DFT results

Q: What does PET-MAD-S 1.6 (machine-learned potential) give for a 2D form of Hf2SnS3Se3 (+1.5% in-plane biaxial strain)?
A: The ΔE vs. the undeformed cell is 4.392 meV/atom and the avg. in-plane σ_2D (tension > 0) is 1.140 N/m.

Q: What does PET-OMAD-S (machine-learned potential) give for ordered W0.8Mo0.2 [R-3m] ((0001) biaxial strain, ε = +1%)?
A: The ΔE vs. the undeformed cell is 4.382 meV/atom and the average in-plane normal stress (+ tensile, − compressive) is 4.458 GPa.

Task: estimate the GGA-PBE result for sodium lanthanum titanate [P4/mmm] ((110) biaxial strain, ε = -1%).
Answer: ΔE vs. the undeformed cell 2.841 meV/atom and average in-plane normal stress (+ tensile, − compressive) -3.570 GPa

Task: estimate the GGA-PBE result for ordered Sn0.375Ge0.0625Si0.5625 [R3m] (under uniaxial strain of -1.5% in the [11-20] direction).
Answer: ΔE vs. the undeformed cell 1.773 meV/atom and uniaxial stress (tension positive) -1.255 GPa

Task: estimate the EAM (force field) result for Fe4Co3Ni [Cmmm] (+4.5% shear strain between [100] and [010]).
Answer: ΔE vs. the undeformed cell 8.853 meV/atom and shear stress σ_s 5.526 GPa

Q: What does PET-OMAD-S (machine-learned potential) give for Ti4Al2CN [P-3m1] ((10-10) biaxial strain, ε = -2.4%)?
A: The ΔE vs. the undeformed cell is 14.96 meV/atom and the average in-plane normal stress (+ tensile, − compressive) is -7.812 GPa.

Q: What does GGA-PBEsol give for Ba2LaNbO6 [C2/m] (under biaxial strain of -3% in the (001) plane, other dimensions fixed)?
A: The ΔE vs. the undeformed cell is 27.15 meV/atom and the average in-plane normal stress (+ tensile, − compressive) is -9.457 GPa.

Q: What does GGA-PBE give for Sc2TiSiO7 [Cm] ((001) biaxial strain, ε = -3.6%)?
A: The ΔE vs. the undeformed cell is 24.92 meV/atom and the average in-plane normal stress (+ tensile, − compressive) is -8.867 GPa.

Task: estimate the MACE-MPA-0 (machine-learned potential) result for theta-TaN [P-6m2] (-3% biaxial strain in the (0001) plane).
Answer: ΔE vs. the undeformed cell 50.67 meV/atom and average in-plane normal stress (+ tensile, − compressive) -25.84 GPa

Task: estimate the SevenNet-0 (machine-learned potential) result for ordered Zn0.5Hg0.5S [P-4m2] (ε = +1.5% along [100], all other strain components zero).
Answer: ΔE vs. the undeformed cell 1.401 meV/atom and uniaxial stress (tension positive) 1.251 GPa

Q: What does GGA-PBE give for ordered InSb0.25As0.75 [P3m1] ((0001) biaxial strain, ε = +0.8%)?
A: The ΔE vs. the undeformed cell is 1.150 meV/atom and the average in-plane normal stress (+ tensile, − compressive) is 0.716 GPa.

Q: What does GGA-PBE give for beta-copper(I) chloride (under uniaxial strain of -2% in the [1-100] direction)?
A: The ΔE vs. the undeformed cell is 0.842 meV/atom and the uniaxial stress (tension positive) is -0.576 GPa.

Q: What does GGA-PBE give for ordered AlP0.5Sb0.5 [P-4m2] (under uniaxial strain of -1.2% in the [100] direction)?
A: The ΔE vs. the undeformed cell is 1.184 meV/atom and the uniaxial stress (tension positive) is -1.203 GPa.

Task: estimate the SevenNet-0 (machine-learned potential) result for Co4NiAl5 [P4/m] ((001) biaxial strain, ε = -3.6%).
Answer: ΔE vs. the undeformed cell 16.50 meV/atom and average in-plane normal stress (+ tensile, − compressive) -6.184 GPa

Task: estimate the DFT-LDA result for Mo3ReS8 [Imm2] (+2.4% uniaxial strain along [100], other dimensions held).
Answer: ΔE vs. the undeformed cell 5.768 meV/atom and uniaxial stress (tension positive) 4.287 GPa

Task: estimate the GGA-PBE result for NbWSi4 [Amm2] ((010) biaxial strain, ε = +2.4%) (remark: doubtful).
Answer: ΔE vs. the undeformed cell 14.09 meV/atom

Q: What does MACE-MPA-0 (machine-learned potential) give for PdNi6 [R-3] (shear strain of +0.75% between the [1-100] and [0001] directions)?
A: The ΔE vs. the undeformed cell is 0.145 meV/atom and the shear stress σ_s is 0.534 GPa.

Q: What does Stillinger-Weber (force field) give for a 2D form of W3S4Se2 (+4.5% in-plane biaxial strain)?
A: The ΔE vs. the undeformed cell is 51.14 meV/atom and the avg. in-plane σ_2D (tension > 0) is 5.627 N/m.

Q: What does SevenNet-0 (machine-learned potential) give for Co4NiSi10 [R-3m] ((0001) biaxial strain, ε = +2%)?
A: The ΔE vs. the undeformed cell is 5.285 meV/atom and the average in-plane normal stress (+ tensile, − compressive) is 3.487 GPa.

Q: What does r²SCAN give for sodium niobate [R3m] ((0001) biaxial strain, ε = -0.75%)?
A: The ΔE vs. the undeformed cell is 1.238 meV/atom and the average in-plane normal stress (+ tensile, − compressive) is -2.143 GPa.

Task: estimate the EAM (force field) result for CoNi7Al8 [Pmmm] ((001) biaxial strain, ε = -1%).
Answer: ΔE vs. the undeformed cell 1.106 meV/atom and average in-plane normal stress (+ tensile, − compressive) -1.568 GPa

Task: estimate the PET-MAD-S 1.6 (machine-learned potential) result for ScInGa2O6 [R3] (under biaxial strain of +1.5% in the (0001) plane, other dimensions fixed).
Answer: ΔE vs. the undeformed cell 7.256 meV/atom and average in-plane normal stress (+ tensile, − compressive) 7.000 GPa

Q: What does PET-MAD-S 1.6 (machine-learned potential) give for Li5NCl2 [R-3m] (ε = +1.5% along [1-100], all other strain components zero)?
A: The ΔE vs. the undeformed cell is 0.810 meV/atom and the uniaxial stress (tension positive) is 1.238 GPa.

Task: estimate the rigid-ion Morse (force field) result for Ba2SrTi3O9 [Cm] (+0.5% biaxial strain in the (001) plane) (remark: doubtful).
Answer: ΔE vs. the undeformed cell 0.735 meV/atom and average in-plane normal stress (+ tensile, − compressive) 1.864 GPa

Q: What does PET-OMAD-S (machine-learned potential) give for ordered Sn0.2Ge0.1Si0.7 [R3m] ((0001) biaxial strain, ε = +1.5%)?
A: The ΔE vs. the undeformed cell is 4.691 meV/atom and the average in-plane normal stress (+ tensile, − compressive) is 2.135 GPa.

Task: estimate the PET-OMat-S+D3(BJ) (machine-learned potential) result for ordered Zn0.5Hg0.5I2 [P-4m2] ((001) biaxial strain, ε = +2.4%).
Answer: ΔE vs. the undeformed cell 3.195 meV/atom and average in-plane normal stress (+ tensile, − compressive) 0.541 GPa

Q: What does GGA-PBEsol give for Pb6S5Se [C2/m] ((100) biaxial strain, ε = -1.5%)?
A: The ΔE vs. the undeformed cell is 4.253 meV/atom and the average in-plane normal stress (+ tensile, − compressive) is -1.733 GPa.

Q: What does Stillinger-Weber (force field) give for a 2D form of ordered W0.5Mo0.5S2 (-1.5% in-plane biaxial strain)?
A: The ΔE vs. the undeformed cell is 5.984 meV/atom and the avg. in-plane σ_2D (tension > 0) is -2.353 N/m.

Q: What does GGA-PBE give for YSc2N3 [C2/m] (under biaxial strain of +3% in the (100) plane, other dimensions fixed)?
A: The ΔE vs. the undeformed cell is 29.40 meV/atom and the average in-plane normal stress (+ tensile, − compressive) is 12.11 GPa.

Q: What does MACE-MPA-0 (machine-learned potential) give for Ti3VO8 [Cm] (under biaxial strain of -1.5% in the (001) plane, other dimensions fixed)?
A: The ΔE vs. the undeformed cell is 6.558 meV/atom and the average in-plane normal stress (+ tensile, − compressive) is -5.911 GPa.

Task: estimate the GGA-PBEsol result for monoclinic WO3 [P21/c] (+2.4% biaxial strain in the (100) plane) (remark: doubtful).
Answer: ΔE vs. the undeformed cell 4.940 meV/atom and average in-plane normal stress (+ tensile, − compressive) 3.586 GPa

Task: estimate the GGA-PBE result for wurtzite GaSb [P63mc] (-0.5% uniaxial strain along [0001]).
Answer: ΔE vs. the undeformed cell 0.270 meV/atom and uniaxial stress (tension positive) -0.482 GPa